At the r2SCAN level, Ba6NiIn2 in P21/c shows a bulk modulus K of 13 GPa.